Simulation summary

Task: estimate the LAK on r2SCAN geometries result for a Zn atom (bonded to 4 O; 3.66 Å from the defect) (the lower in coupling of 2 such) at interstitial H (charge -1; as H on metal; nearest metals Ga at 1.6 Å, Ga at 2.1 Å, Zn at 3.3 Å, In at 3.3 Å and Ga at 3.3 Å) in amorphous InGaZnO4 (remark: such values missed their lab check; a learned potential made the glass; usually not the lowest form at this charge).
Answer: ⁶⁷Zn NQCC (C_Q) -23.5 MHz